According to G0W0@ωB97X-D3(BJ)//ωB97X-D3(BJ), gaseous ZnCl2(py) (name: dichloro(pyridine)zinc) has an electron binding energy of occupied level 1, numbered downward from the highest with degenerate levels taken together of 10.6 eV.

At the G0W0@ωB97X-D3(BJ)//ωB97X-D3(BJ) level, gaseous Si(OMe)3(acac) (name: (acetylacetonato)trimethoxysilane) shows an electron binding energy of occupied level 1, numbered downward from the highest with degenerate levels taken together of 9.3 eV, an electron binding energy of occupied level 2, numbered downward from the highest with degenerate levels taken together of 9.8 eV, an electron binding energy of occupied level 3, numbered downward from the highest with degenerate levels taken together of 10.2 eV, an electron binding energy of occupied level 4, numbered downward from the highest with degenerate levels taken together of 10.5 eV, an electron binding energy of occupied level 5, numbered downward from the highest with degenerate levels taken together of 10.9 eV and an electron binding energy of occupied level 6, numbered downward from the highest with degenerate levels taken together of 10.9 eV.

According to G0W0@ωB97X-D3(BJ)//ωB97X-D3(BJ), gaseous ZnMe(CH2SiMe3) (name: methyl(trimethylsilylmethyl)zinc) has an electron binding energy of occupied level 1, numbered downward from the highest with degenerate levels taken together of 9.1 eV.

According to G0W0@ωB97X-D3(BJ)//ωB97X-D3(BJ), gaseous NH2 (name: amino radical) (remark: not checked against measurements) has an electron binding energy of occupied level 1, numbered downward from the highest with degenerate levels taken together of 12.1 eV, an electron binding energy of occupied level 2, numbered downward from the highest with degenerate levels taken together of 12.6 eV, an electron binding energy of occupied level 3, numbered downward from the highest with degenerate levels taken together of 13.0 eV, an electron binding energy of occupied level 4, numbered downward from the highest with degenerate levels taken together of 16.7 eV, an electron binding energy of occupied level 5, numbered downward from the highest with degenerate levels taken together of 17.2 eV and an electron binding energy of occupied level 6, numbered downward from the highest with degenerate levels taken together of 26.5 eV.

At the G0W0@ωB97X-D3(BJ)//ωB97X-D3(BJ) level, gaseous WOBr2 (name: dibromooxotungsten) (remark: not checked against measurements; a ground state's spin is unsure) shows an electron binding energy of occupied level 1, numbered downward from the highest with degenerate levels taken together of 8.6 eV, an electron binding energy of occupied level 2, numbered downward from the highest with degenerate levels taken together of 9.9 eV, an electron binding energy of occupied level 3, numbered downward from the highest with degenerate levels taken together of 11.3 eV, an electron binding energy of occupied level 4, numbered downward from the highest with degenerate levels taken together of 11.5 eV, an electron binding energy of occupied level 5, numbered downward from the highest with degenerate levels taken together of 11.7 eV and an electron binding energy of occupied level 6, numbered downward from the highest with degenerate levels taken together of 11.7 eV.

At the G0W0@ωB97X-D3(BJ)//ωB97X-D3(BJ) level, gaseous Ni(OH)2 (name: dihydroxonickel) (remark: not checked against measurements) shows an electron binding energy of occupied level 1, numbered downward from the highest with degenerate levels taken together of 10.8 eV, an electron binding energy of occupied level 2, numbered downward from the highest with degenerate levels taken together of 11.2 eV, an electron binding energy of occupied level 3, numbered downward from the highest with degenerate levels taken together of 11.2 eV, an electron binding energy of occupied level 4, numbered downward from the highest with degenerate levels taken together of 11.2 eV, an electron binding energy of occupied level 5, numbered downward from the highest with degenerate levels taken together of 11.6 eV and an electron binding energy of occupied level 6, numbered downward from the highest with degenerate levels taken together of 11.6 eV.

According to G0W0@ωB97X-D3(BJ)//ωB97X-D3(BJ), gaseous Mg(EtCp)(NH2) (name: amido(ethylcyclopentadienyl)magnesium) has an electron binding energy of occupied level 1, numbered downward from the highest with degenerate levels taken together of 8.3 eV.

According to G0W0@ωB97X-D3(BJ)//ωB97X-D3(BJ), gaseous B(iPr)Cl2 (name: dichloro(isopropyl)borane) has an electron binding energy of occupied level 1, numbered downward from the highest with degenerate levels taken together of 11.2 eV, an electron binding energy of occupied level 2, numbered downward from the highest with degenerate levels taken together of 11.6 eV, an electron binding energy of occupied level 3, numbered downward from the highest with degenerate levels taken together of 12.0 eV, an electron binding energy of occupied level 4, numbered downward from the highest with degenerate levels taken together of 12.4 eV, an electron binding energy of occupied level 5, numbered downward from the highest with degenerate levels taken together of 12.5 eV and an electron binding energy of occupied level 6, numbered downward from the highest with degenerate levels taken together of 13.2 eV.